Calculated properties

WC run on ZrNbCN [Pmm2, no. 25], superlattice with 4/4 periodicity finished: calculated Eg = 0.0 eV